Computed values

Task: estimate the GGA-PBEsol result for FePt3 in P4/mmm (+1.5% biaxial strain in the (001) plane).
Answer: density of states within about 0.4 eV of the Fermi level 0.930 states/eV per atom, largest spin moment on one atom 3.211 μB, energy relative to the unstrained cell 5.390 meV/atom and mean in-plane stress, positive in tension 3.901 GPa
Measurements on unstrained FePt3 (Pm-3m) find an ordered moment of 3.3 μB (for Fe).

Q: What does GGA-PBEsol give for BaSr2Ta3O9 in P4/mmm (remark: doubtful)?
A: The density of states within about 0.4 eV of the Fermi level is 0.232 states/eV per atom.

Q: What does r²SCAN give for IrCo2PdSi8 in P4/mmm?
A: The density of states within about 0.4 eV of the Fermi level is 0.268 states/eV per atom.

Task: estimate the r²SCAN result for VCo2NiSi2 in Pmc2_1.
Answer: density of states within about 0.4 eV of the Fermi level 0.648 states/eV per atom, spin polarisation near the Fermi level 15.68 % and largest spin moment on one atom 1.203 μB

Q: What does GGA-PBEsol give for AuCu2In3 in P-3m1?
A: The density of states within about 0.4 eV of the Fermi level is 0.416 states/eV per atom.

Task: estimate the vdW-DF2 result for TiIr3O8 in P2/m (uniaxial [001] strain of +1%).
Answer: density of states within about 0.4 eV of the Fermi level 0.456 states/eV per atom, energy relative to the unstrained cell 0.391 meV/atom and uniaxial stress, positive in tension 0.996 GPa

Q: What does GGA-PBEsol give for OsS2 (osmium(IV) sulfide) in Pa-3 (same cell size and shape as OsSe2) (remark: doubtful)?
A: The density of states within about 0.4 eV of the Fermi level is 0.118 states/eV per atom.

Task: estimate the BLYP result for Chevrel-phase BaMo6S8 ((0001) biaxial strain, ε = -1.5%).
Answer: density of states within about 0.4 eV of the Fermi level 0.491 states/eV per atom